Calculated properties

crystal & case & functional & remark & C_Q (e²qQ/h) of ⁶⁷Zn [MHz] \\
\hline
amorphous ternary oxide containing gallium and zinc in a mole ratio of 1 to 5 & Zn atom (bonded to 4 O; 3.55 Å from the defect) at an O vacancy (charge +2; the missing O was bonded to 1 Ga and 2 Zn; nearest metals Ga at 1.8 Å, Zn at 2.1 Å, Zn at 2.5 Å, Zn at 3.2 Å and Zn at 3.6 Å) & LAK on r²SCAN geometries & such values missed their lab check; a learned potential made the glass & 19.3 \\